diamond cubic silicon (Fd-3m, No. 227), N–Au complex (N_Si–Au_Si), charge +1, spin 1/2, about C1 symmetry, nucleus: Si with 3 Si at 2.33 to 2.36 Å and 1 Au at 2.42 Å, with the most spin | HSE06 hybrid DFT (remark: the isotropic part lacks core polarization) | ²⁹Si principal hyperfine coupling constant (smallest in magnitude) -36.5 MHz | ²⁹Si A-tensor principal component of second-largest magnitude -38.3 MHz | ²⁹Si principal hyperfine coupling constant of largest magnitude -117 MHz